Computed values

Formula	Symmetry	Case	Theory	γ_surf [J m⁻²]
Mn5Co	P-62m	(10-10) surface, 7.4 Å film	PET-OMat-S (machine-learned potential)	2.69